| Formula | Space group | Method | Result |
|---|---|---|---|
| orthorhombic perovskite YGaO3 | - | r2SCAN | unit-cell parameter a 5.544 Å; cell length b 7.558 Å; c-axis lattice parameter 5.263 Å; calculated density 6.225 g cm⁻³; avg. NN distance rNN 2.035 Å; shortest interatomic distance involving Ga 1.981 Å |
| Cr3Co3Ir2 | P-6m2 | SevenNet-l3i5 (machine-learned potential) | cell volume per atom 12.1 Å³/atom |